First-principles data

zinc-blende SZn, strained +2.25% in shear between [110] and [001]
functional: DFT (r2SCAN)
energy relative to the unstrained cell: 1.548 meV/atom
shear stress: 1.126 GPa

orthorhombic CdCs2S2 (Ibam), (010) biaxial strain, ε = -0.8%
functional: MACE-MPA-0 (machine-learned potential)
energy relative to the unstrained cell: 0.590 meV/atom
mean in-plane stress, positive in tension: -0.329 GPa

tetragonal AsGa3P2 (I-4m2), (001)-plane biaxial strain: -3%, cell clamped out of plane
functional: DFT (r2SCAN)
energy relative to the unstrained cell: 25.09 meV/atom
mean in-plane stress, positive in tension: -6.605 GPa

orthorhombic CoSi (Pnma), uniaxially strained by +0.5% along [010]
functional: SevenNet-0 (machine-learned potential)
energy relative to the unstrained cell: 0.086 meV/atom
uniaxial stress, positive in tension: 0.462 GPa

tetragonal Al2GaN4Sc (P-42m), uniaxially strained by -1.5% along [001]
functional: DFT (PBEsol)
energy relative to the unstrained cell: 1.028 meV/atom
uniaxial stress, positive in tension: -1.743 GPa

InAl4SbAs4 (R3m), +0.5% biaxial strain in the (11-20) plane
functional: DFT (r2SCAN)
energy relative to the unstrained cell: 0.552 meV/atom
mean in-plane stress, positive in tension: 0.698 GPa

tetragonal BaO3Zr (I4/mcm), strained +1.5% in shear between [110] and [001]
functional: DFT-LDA
energy relative to the unstrained cell: 0.714 meV/atom
shear stress: 1.169 GPa

tetragonal Al2AsInP2 (I-4m2), (110) biaxial strain, ε = -3%
functional: GFN1-xTB (tight binding)
energy relative to the unstrained cell: 12.04 meV/atom
mean in-plane stress, positive in tension: -2.929 GPa

YLu2F3Br6 (C2/m), +0.5% uniaxial strain along [001]
functional: rVV10
energy relative to the unstrained cell: 0.077 meV/atom
uniaxial stress, positive in tension: 0.178 GPa

MnP-type GeNi, uniaxially strained by +1.5% along [010]
functional: r2SCAN+rVV10
remark: doubtful
energy relative to the unstrained cell: 0.787 meV/atom

tetragonal Cu2HgSe4Si (I-42m), (001) biaxial strain, ε = -1.5%
functional: PET-OMAD-S (machine-learned potential)
energy relative to the unstrained cell: 2.235 meV/atom
mean in-plane stress, positive in tension: -1.098 GPa

rhombohedral HgS3TeZn3 (R3m), uniaxially strained by +1.6% along [1-100]
functional: DFT (r2SCAN)
energy relative to the unstrained cell: 0.887 meV/atom
uniaxial stress, positive in tension: 0.964 GPa